DFT results

DFT-r2SCAN gives an In atom (neighbours O at 2.10, 2.11, 2.18, 2.21 and 2.32 Å; nearest metal In at 3.09 Å; 2.02 Å from the defect) at an O vacancy (charge +1; the missing O was bonded to 2 In and 1 Ga; nearest metals Ga at 1.7 Å, In at 2.0 Å, In at 2.1 Å, In at 3.1 Å and Ga at 3.2 Å) in amorphous In-Ga-Zn oxide (In:Ga:Zn = 4:2:3) (remark: a learned potential made the glass; this form is never the stable one in HSE06) a net s spin on the atom (in its PAW sphere) of 0.021 electrons, a net p spin on the atom (in its PAW sphere) of 0.024 electrons and a net d spin on the atom (in its PAW sphere) of 0.009 electrons.

DFT-r2SCAN gives the Σ17 (410)[001] symmetric tilt grain boundary in bcc Nb (remark: this method missed its lab check; may depend on the cell's size) a grain boundary energy of 1.182 J/m² and an excess volume per area of 0.13 Å.

HISS gives an O vacancy with added NH near the interface of amorphous HfO₂ on amorphous In₂O₃ (a-HfO₂ side of interface 1, d = 5.4 Å) (remark: one site in one model; a nearby site is lower; a lower state of another sort isn't counted; a lower structure may be missing; the passivant doesn't stay bonded at the defect; includes a wider rearrangement of the stack; not checked against measurements) a passivation reaction energy (negative if exothermic) exchanging atoms with N2 molecules and H2 molecules (Fermi level at mid-gap of amorphous In2O3) of -0.43 eV and a passivation reaction energy (negative if exothermic) from NH3, releasing H2 (Fermi level at mid-gap of amorphous In2O3) of 0.80 eV.

DFT-r2SCAN gives orthorhombic La₄C₂Br₅ in Immm (r2SCAN-relaxed structure, a < b < c) (remark: without dispersion, so weakly bound layers or chains may lie too far apart) a mean Fermi velocity of 4.33 ×10⁵ m/s.

rev-vdW-DF2 predicts that Ti(C₂H₅)I₃ adsorbate on Al-terminated γ-TiAl (110) has a C-C bond length within the adsorbate of 1.54 Å and a longest Ti-I bond length within the adsorbate of 2.93 Å.

r2SCAN-D4//ωB97X-D3(BJ) gives the gas-phase dissociative electron attachment e⁻ + ZnCl(OPh) → Zn(OPh)⁻ + Cl (remark: not checked against measurements) a thermochemical threshold energy at 0 K of 2.19 eV.

PBE0-D3(BJ) predicts that the gas-phase reaction Pb(OtBu)2 → Pb(OtBu) + OtBu (remark: not checked against measurements) has a bond dissociation enthalpy at 298 K of 262.2 kJ/mol and a reaction entropy at 298 K and 1 bar of 187 J/(mol K).

r2SCAN ΔSCF gives an In atom (with a share of the trapped electrons; neighbours O at 2.15, 2.17 and 2.18 Å; nearest metal Zn at 2.67 Å; 4.34 Å from the defect) at interstitial H (charge -1; as a hydroxyl; nearest metals In at 2.6 Å, In at 2.7 Å, In at 2.7 Å, Zn at 2.8 Å and Ga at 2.9 Å) in amorphous In-Ga-Zn oxide (In:Ga:Zn = 5:1:6) (remark: not checked against measurements; a learned potential made the glass; metals trap two of the electrons, and in HSE06 such forms are almost never as stable as charge +1; includes a lasting rearrangement of the glass; without the cell's charged background, about 0.2 eV higher per unit of positive charge) a core-level In 3d binding-energy shift (relative to its element's mean in the defect-free film) of -0.11 eV.

RPBE//rev-vdW-DF2 predicts that the reaction CH2N* → CH2* + N* on Si-terminated TaSi2(10-12) (remark: the surface itself rearranges) has an activation barrier from the adsorbed reactant of 0.89 eV.

HSE06 + Boltzmann transport with a constant mean free path predicts that orthorhombic SrPdIn₂ in Cmcm (DFT-r2SCAN optimised structure, a_0 < c_0 < b_0) (remark: the same calculation in r2SCAN missed its lab check) has an apparent carrier density from the size of the mean Hall coefficient at 295 K of 4.97 ×10²² cm⁻³ and a Hall mobility at 295 K per nm of mean free path of 0.678 cm²/(V s).

r2SCAN+rVV10 predicts that tetrakis(dimethylamido)hafnium adsorbed on a full inhibitor layer of N,N-dimethylaniline (bound by PhNMe2 → C8H10N* + ½ H2; 2.0 per nm²), less one molecule per cell, on clean W(110) surface (1.48 nm² supercell) (remark: not checked against measurements) has a molecular adsorption energy (negative if bound) of -1.27 eV.

B2GP-PLYP-D3(BJ)//ωB97X-D3(BJ) gives the ionizing collision of an electron with a free TaCl₃I molecule producing TaCl₃ + I⁺ + 2e (remark: not checked against measurements; includes a large, rough spin-orbit shift; a ground state's spin is unsure) a thermochemical threshold energy at 0 K of 13.36 eV.

PBEsol on r2SCAN geometries gives the Si primary knock-on atom (PKA) in cubic Si (silicon) in Fd3̄m (E_PKA = 20.6 eV, one run, T = 0 K, 144 atoms, CN = 4 (Si), initial velocity along [1 0.28 0.54], 26° off the PKA→bonded neighbor vector, impact parameter b = 1.0 Å to Si 2.1 Å ahead) (remark: not checked against measurements) a potential energy over the perfect crystal's (at the trajectory's highest frame) of 14.99 eV.

scalar-relativistic r2SCAN predicts that an isolated pair of neutral P and Cr atoms (lowest electronic state found, spin-unrestricted) has an expectation value of S² (1.1 Å apart) of 3.90, an expectation value of S² (1.2 Å apart) of 3.79, an expectation value of S² (1.3 Å apart) of 3.78, an expectation value of S² (1.4 Å apart) of 3.80, an expectation value of S² (1.5 Å apart) of 3.83 and an expectation value of S² (1.6 Å apart) of 3.90.

DFT-HSE06 gives Si_C near the 4H-SiC(112̄0)/SiO₂ interface (interface 2, 3.7 Å deep in SiC (4H polytype), site with Si coordination number 4) (remark: one site in one model; includes a wider rearrangement of the stack; not converged with the cell's size; its depth differs with its charge; this method missed its lab check) a transition level above valence band of 4H-SiC (+4/+3) of 0.80 eV, a transition level below conduction band of 4H-SiC (+4/+3) of 2.34 eV, a transition level above valence band of amorphous SiO2 (+4/+3) of 2.92 eV, a transition level below conduction band of amorphous SiO2 (+4/+3) of 4.55 eV, a transition level above valence band of 4H-SiC (+3/+2) of 0.85 eV and a transition level below conduction band of 4H-SiC (+3/+2) of 2.29 eV.

B2GP-PLYP-D3(BJ)//ωB97X-D3(BJ) predicts that the gas-phase ion-pair formation e⁻ + PtBr(CO) → PtBr⁻ + CO⁺ + e⁻ (remark: not checked against measurements; includes a large, rough spin-orbit shift) has a thermochemical threshold energy at 0 K of 14.35 eV.

DFT-r2SCAN predicts that N hopping between interstitial positions in bixbyite indium oxide (path: the lowest for long-range travel, charge +3) (remark: a rival form or path lies close; not checked against measurements) has a migration volume (positive if pressure raises the barrier) of -3.2 Å³, a slope of the migration barrier with tensile biaxial strain in the (001) plane (minimum over orientations) of 13 meV/%, a slope of the migration barrier with tensile biaxial strain in the (001) plane (maximum over orientations) of 47 meV/%, a slope of the migration barrier with tensile strain under uniaxial stress along [110] (minimum over orientations) of -38 meV/% and a slope of the migration barrier with tensile strain under uniaxial stress along [110] (maximum over orientations) of 70 meV/%.

DFT-r2SCAN predicts that an O atom (bonded to 1 In, 1 Ga and 2 Zn; 3.13 Å from the defect) at interstitial H (charge -1; as a hydroxyl; nearest metals Zn at 2.3 Å, Zn at 2.3 Å, Ga at 2.5 Å, Ga at 2.8 Å and In at 3.0 Å) in amorphous In-Ga-Zn oxide (In:Ga:Zn = 1:1:2) (remark: not checked against measurements; a learned potential made the glass; metals trap two of the electrons, and in HSE06 such forms are almost never as stable as charge +1; without the cell's charged background, about 0.2 eV higher per unit of positive charge; with the core hole its sign may differ) has an initial-state O 1s binding-energy shift (relative to its element's mean in the defect-free film) of -0.01 eV and an initial-state O 1s binding-energy shift (relative to the same atom without the defect) of -0.13 eV.

PBE0-D3(BJ)//ωB97X-D3(BJ) predicts that the gas-phase reaction Si(CH3)2(N(CH3)2)2 + cyclo[CH2SiH2CH2SiH2] → Si(CH3)2(N(CH3)2)(CH2SiH2CH2SiH2N(CH3)2) (second reactant: a molecular model of a carbosilane ring of two Si; surface modeled: a low-k organosilicate) (remark: not checked against measurements) has an activation enthalpy at 298 K (from separated reactants, singlet path) of 145.7 kJ/mol.

r2SCAN ΔSCF on r2SCAN+rVV10 geometries gives a Cl atom (bonded to Hf; one of 2 alike) of intact adsorbed HfCl4 on Ir(111), with a quarter layer of O in fcc hollows (2×2) (coverage 0.98 per nm²) (remark: not checked against measurements) a core-level Cl 2p3/2 binding-energy shift (relative to Cl bonded to Hf in gaseous HfCl4, after adding the adsorbate-free surface's work function) of -2.46 eV, an initial-state part of the Cl 2p3/2 shift (relative to Cl bonded to Hf in gaseous HfCl4, after adding the adsorbate-free surface's work function) of -0.48 eV and a final-state (screening) part of the Cl 2p3/2 shift (relative to Cl bonded to Hf in gaseous HfCl4, after adding the adsorbate-free surface's work function) of -1.98 eV.

r2SCAN+rVV10 predicts that a polar o-phase (Pca21) Hf₀.₅Zr₀.₅O₂ (111) film with 5 layers of metal ions and vacuum on both sides (c is the polar axis, cation planes alternate between Hf and Zr, added ion pairs (H⁺ on the negative surface, OH⁻ on the positive), 3 per 1×2 cell of 91 Å²) (remark: not checked against measurements) has a change from the bulk in the spacing between cation layers 1 and 2 (counted from the polarization's positive face) of -1.0 %, a change from the bulk in the spacing between cation layers 2 and 3 (counted from the polarization's positive face) of -1.2 %, a change from the bulk in the spacing between cation layers 3 and 4 (counted from the polarization's positive face) of -0.4 % and a change from the bulk in the spacing between cation layers 4 and 5 (counted from the polarization's positive face) of -0.3 %.

HISS gives the peroxide state of self-trapped holes (charge +2) in amorphous Ga-Zn oxide with cation ratio Ga:Zn = 5:1 (on atoms within a few Å of an O site at the VBM, initially bonded to Ga (1.83 Å), Ga (1.84 Å) and Zn (2.01 Å), E_F at the CBM, relative to the defect-free film) (remark: a learned potential made the glass; not checked against measurements, and a related check on crystals missed; one site in one model) a formation energy (charge +2) of 6.30 eV.

rev-vdW-DF2 predicts that AlI₃/Al₃Sc(111) with mixed Al/Sc termination (remark: this method missed its lab check) has an adsorption energy (negative if bound) of -2.52 eV and a formation energy (against Al(s), HI(g) and H2(g)) of -5.24 eV.

r2SCAN+rVV10 predicts that the etch step (*GeH)(*Si)2SiH + HF(g) → (*GeH)(*Si)SiHF + *SiH (HF breaking the Si-Si back bond) on dimerized Si₀.₅Ge₀.₅(100)-(2×1) with all dimer atoms singly capped by hydrogen (scission of the 2.36 Å bond at the Si center initially coordinated by one H (1.49 Å), two Si (2.35, 2.36 Å) and one Ge (2.46 Å), 1.22 nm² cell) (remark: one random arrangement of the alloy) has a Si-F distance at the transition state (a bond that the reaction forms) of 2.02 Å, a Si-H distance at the transition state (a bond that the reaction forms) of 1.70 Å, a F-H distance at the transition state (a bond that the reaction breaks) of 1.32 Å, a Si-Si distance at the transition state (a bond that the reaction breaks) of 2.67 Å and a lower bound on the transition state's imaginary frequency of 861 cm-1.

scalar-relativistic ωB97M-V gives an isolated pair of neutral H and Mn atoms (lowest electronic state found, classical scattering by the repulsive part of the potential, by centre-of-mass energy) (remark: not checked against measurements) a momentum-transfer cross section (at 100 eV) of 0.765 Å², a momentum-transfer cross section (at 300 eV) of 0.353 Å², a momentum-transfer cross section (at 1000 eV) of 0.119 Å² and a momentum-transfer cross section (at 3000 eV) of 0.0335 Å².

ωB97M-V//ωB97X-D3(BJ) gives gaseous BH2 (name: boron dihydride) (remark: a ground state's spin is unsure) a B 2p share of the extra electron's orbital in the relaxed anion of 100 % and a root-mean-square radius of the extra electron's orbital in the relaxed anion of 2.2 Å.

PBE0-D3(BJ) predicts that the gas-phase reaction Ga(iPr-amd)3 → Ga(iPr-amd)2 + iPr-amd (iPr-amd: N,N'-diisopropylacetamidinato) has a shortest Ga-N distance to the leaving ligand in the reactant of 2.081 Å, a longest Ga-N distance to the leaving ligand in the reactant of 2.102 Å, a total Wiberg-Mayer bond order to the leaving ligand of 0.92, a Bader charge on the leaving ligand in the reactant of -0.61 e and an electronic dissociation energy to unrelaxed fragments of 403 kJ/mol.

RPBE//r2SCAN+rVV10 gives initially bare amorphous Al2O3, after adsorbing 5.4 HF per nm² (1.11 nm² cell) (remark: a rebuilt layer, which a real surface needn't reach; one patch of a glass that a learned potential made; the slab may be too thin) a shift of the vacuum level from the unmodified surface (against the potential deep in the slab) of -0.86 eV.

DFT-PBEsol gives rutile TiO2 with 2 Ga for Ti and 1 W for Ti in 8 formula units (lowest arrangement found, stress-free, space group C2, the ideal rutile cell's axes a ≤ b) (remark: not checked against measurements) a lattice constant a of 4.605 Å, a lattice constant b of 4.605 Å, a lattice constant c of 2.955 Å, a volume per formula unit of 31.33 Å³ and a largest deviation of a cell angle from 90° of 1.1 degrees.

RPBE//r2SCAN+rVV10 predicts that a neutral Sb atom on Si's site in chlorine-passivated silicon (001) surface with 2×1 periodicity (2.36 nm² surface cell) (remark: r2SCAN+rVV10 missed its lab check) has a segregation energy from the ninth atomic layer to the top atomic layer (negative if favourable) of 0.16 eV, a segregation energy from the ninth atomic layer to the second atomic layer (negative if favourable) of -0.03 eV, a segregation energy from the ninth atomic layer to the third atomic layer (between the dimer rows) (negative if favourable) of -0.04 eV, a segregation energy from the ninth atomic layer to the third atomic layer (under a dimer row) (negative if favourable) of 0.08 eV, a segregation energy from the ninth atomic layer to the fourth atomic layer (between the dimer rows) (negative if favourable) of -0.09 eV and a segregation energy from the ninth atomic layer to the fourth atomic layer (under a dimer row) (negative if favourable) of 0.09 eV.

ωB97M(2)//PBE0-D3(BJ) predicts that the gas-phase reaction MoO2(iPr-amd)2 + H2 → MoO2H(iPr-amd) + HiPr-amd (iPr-amd: N,N'-diisopropylacetamidinato) (remark: not checked against measurements) has an activation enthalpy at 298 K (one step, from separated reactants) of 140.7 kJ/mol.

rev-vdW-DF2//r2SCAN+rVV10 gives the reaction O(surface) + 2 HF(g) → 2 F(surface) + H2O(g) on rearranged form of amorphous SiO2 with F, after replacing 2.8 O per nm² by 2 F each (1.45 nm² cell) (remark: not checked against measurements; one patch of a glass that a learned potential made) a mean reaction energy (from zero up to this coverage) of -0.98 eV and a mean reaction energy (from 2.1 per nm² up to this coverage) of -0.84 eV.